First-principles data

anduoite (ruthenium diarsenide), Ir atom occupying a Ru lattice site (Ir_Ru), 1 in 8 by GGA-PBE (remark: doubtful) => net spin magnetisation per cell 0.355 μ_B, largest local magnetic moment (spin contribution) 0.070 μ_B
GeAsSe, Ga atom occupying a Ge lattice site (Ga_Ge) (site 2 of 2) in a sheet, 1 in 8 by HSE03 (remark: doubtful) => net spin magnetisation per cell 1 μ_B
ordered MgS₀.₅Se₀.₅ (space group No. 12), P atom occupying a S lattice site (P_S), under -2.4% of biaxial strain in the (11-20) plane ({110} on the underlying cubic axes), 1 in 9 by DFT-LDA (remark: doubtful: the moment doesn't fit the electron count, so bands are partly filled on this k-mesh) => net spin magnetisation per cell 0.696 μ_B, largest local magnetic moment (spin contribution) 0.195 μ_B
manganese oxide (Mn₅O₈) (space group No. 12), neutral H interstitial (Hᵢ), 26-atom cell by r2SCAN meta-GGA (remark: doubtful: this method may have relaxed the cell to another structure than the given one) => net spin magnetisation per cell 1 μ_B, largest local magnetic moment (spin contribution) 3.806 μ_B
W₃MoSSe₇ (space group No. 156), Re atom occupying a W lattice site (Re_W) (site 3 of 3), 1 in 9 by PBE+D3(BJ) (remark: doubtful) => net spin magnetisation per cell 0.421 μ_B, largest local magnetic moment (spin contribution) 0.119 μ_B
silica (space group No. 5), As atom occupying an O lattice site (As_O) (site 5 of 5), 1 in 24 by SCAN => net spin magnetisation per cell 1 μ_B, largest local magnetic moment (spin contribution) 0.394 μ_B
ordered Hf₀.₂Zr₀.₈O₂ (space group No. 87), neutral vacant O site (Va_O) (next to 4 Zr), 45-atom cell by GGA-PBE (remark: doubtful) => net spin magnetisation per cell 1.997 μ_B
cerium zirconium oxide (CeZr₃O₈) (space group No. 38), Sc atom occupying a Zr lattice site (Sc_Zr) (site 1 of 2), 1 in 6 by GGA-PBEsol => net spin magnetisation per cell 1 μ_B, largest local magnetic moment (spin contribution) 0.181 μ_B